Computed values

r2SCAN+rVV10 run on P63/mmc Zr3Al3C5(0001) on P63/mmc Er(10-10) finished: work of separation (WoS) = 2.82 J/m², closest atomic contact across the interface = 2.76 Å, interfacial contact potential = -0.765 eV
r2SCAN+rVV10 run on tetragonal W5Si3 (100) on top of tetragonal Ta2Se (001) finished: work of separation (WoS) = 1.26 J/m², closest atomic contact across the interface = 2.54 Å, interfacial contact potential = 0.773 eV
HSE06 + spin-orbit coupling run on Ga0.8125Al0.1875N/In0.0625Al0.25Ga0.6875N heterojunction, coherently strained to (10−10)-oriented Ga0.8125Al0.1875N finished: band offset CBM(In0.0625Al0.25Ga0.6875N) − CBM(Al0.1875Ga0.8125N) = -0.100 eV, theoretical Eg(Al0.1875Ga0.8125N) = 3.62 eV, theoretical Eg(In0.0625Al0.25Ga0.6875N) = 3.54 eV
r2SCAN+rVV10 run on Bi2Te2S/In2Se3-tet van der Waals heterostructure finished: interlayer adhesion energy = 13.1 meV/Å^2, d_int = 3.55 Å, interfacial dipole step ΔV = -0.0264 eV
r2SCAN+rVV10 run on cubic CdS (100) on top of tetragonal Ba4Sb2O (001) finished: work of separation (WoS) = 0.961 J/m², closest atomic contact across the interface = 2.71 Å, interface dipole barrier = 0.660 eV
r2SCAN run on double perovskite YBa2SbO6 finished: calculated density = 6.44 g/cm^3, energy above the convex hull of competing phases = -110 meV atom⁻¹, cohesive energy (E_coh) = 5.73 eV/atom
r2SCAN+rVV10 with HSE06 band edges run on tetragonal NiF2 (110) grown on tetragonal CdZnTe2 (100) [zincblende (110)], fit 4 finished: band offset VBM(NiF2) − VBM(CdZnTe2) = -3.03 eV, band offset CBM(NiF2) − CBM(CdZnTe2) = 1.43 eV
r2SCAN+rVV10 run on bilayer As2O3 finished: reversible work of separation per unit interface area = 0.292 J/m², shear stiffness Ks = 25.0 GPa/nm, interlayer distance between facing atomic planes = 2.56 Å
r2SCAN run on cubic GaCuTi2 (Fm-3m) finished: bulk elastic modulus = 139 GPa
r2SCAN+rVV10 run on orthorhombic SiSe2 (010) on top of cubic BaSnO3 (100) finished: work of separation (WoS) = 0.379 J/m², closest atomic contact across the interface = 2.99 Å, interface dipole barrier = -1.23 eV
HSE06 + spin-orbit coupling run on GaP0.125As0.875/Ga0.75Al0.25As heterojunction, coherently strained to (001)-oriented GaAs finished: band offset CBM(Al0.25Ga0.75As) − CBM(GaAs0.875P0.125) = 0.111 eV, band offset VBM(GaAs0.875P0.125) − VBM(Al0.25Ga0.75As) = 0.112 eV, theoretical Eg(GaAs0.875P0.125) = 1.40 eV, theoretical Eg(Al0.25Ga0.75As) = 1.62 eV
r2SCAN+rVV10 run on monoclinic ZnMg2S3 (Cc) finished: theoretical band-gap energy = 3.6 eV